Crystal & System & Functional & Remark & d_TS(N–H), reacting atoms [Å] & d_TS(O–H), reacting atoms [Å] \\
\hline
amorphous HfO2 with 6.7 OH/nm² & reaction Hf(NMe2)4 → HfC8H24N4(H)* (in which the surface's O-H bond parts, with what it took from the surface in brackets; Hf(NMe2)4 = tetrakis(dimethylamido)hafnium) at a full inhibitor layer of phenylphosphonic acid (bound by PhPO3H2 + OH* → PC6H5O3* + H* + H2O; 3.3 per nm²), slab cell with a surface area of 1.19 nm² & r2SCAN+rVV10 & one patch of a glass that a learned potential made & 1.35 & 1.22 \\